First-principles data

r²SCAN+rVV10 run on In4CdAs4Se(11-20) surface in R3m finished: IP = 5.22 eV
r2SCAN run on Na2Se(0001) surface in P63/mmc finished: IP = 3.60 eV
r2SCAN run on ScAlO3 perovskite in Pnma, (121) surface finished: IP = 6.84 eV
r²SCAN+rVV10 run on CuNa2P(100) surface in Cmcm finished: IP = 2.36 eV
r²SCAN+rVV10 run on AgCuI2 in I-42d, (102) surface finished: IP = 5.42 eV
r²SCAN+rVV10 run on Ga4GeSb2Se(102) surface in I-42m finished: IP = 4.92 eV
r2SCAN run on VHfO4(001) surface in C2/m finished: IP = 5.62 eV
r2SCAN run on monoclinic In2Ge2O7(110) surface finished: IP = 7.73 eV
r²SCAN+rVV10 run on chalcopyrite ZnGeSb2(110) surface finished: IP = 4.75 eV
r2SCAN run on full-Heusler BiAuSr2(111) surface finished: IP = 2.91 eV
r²SCAN+rVV10 run on tetragonal GeS2(110) surface in I-42d finished: IP = 6.19 eV
r2SCAN run on high-temperature clinoenstatite (MgSiO3) in C2/c, (110) surface finished: IP = 7.28 eV
r2SCAN run on MgLi2H4(010) surface in Pbam finished: IP = 5.95 eV
r2SCAN run on Be2MgSe3(100) surface in Cmc21 finished: IP = 6.67 eV
r2SCAN run on HgAl2O7B2(10-14) surface in R32 finished: IP = 7.70 eV
r2SCAN run on ordered In0.5Ga0.5As0.5P0.5(11-20) surface in R3m finished: IP = 5.29 eV